DFT results

Cd$_2$PuLaSb$_2$O$_2$ in P4mm, No. 99
functional: HSE06
calculated energy band gap: 1.1 eV

HfSr$_2$S$_4$ in Pbam, No. 55
functional: GW (G0W0@r²SCAN)
calculated energy band gap: 3.0 eV

KHICl in Pm
functional: HSE06
calculated energy band gap: 5.0 eV

Ni$_8$Ge$_2$P in Immm, No. 71
functional: r²SCAN
calculated energy band gap: 0.0 eV

Th$_2$O$_8$As$_2$ in Cm, No. 8
functional: HSE06
calculated energy band gap: 4.7 eV

Rh$_9$RuFe$_2$ in P4/mmm, No. 123
functional: r²SCAN
calculated energy band gap: 0.0 eV

SnAg$_2$NaCl$_8$ in P2/m, No. 10
functional: r²SCAN+rVV10
calculated energy band gap: 0.2 eV

InNb$_3$P$_6$O$_{24}$ in R3, No. 146
functional: HSE06
calculated energy band gap: 4.6 eV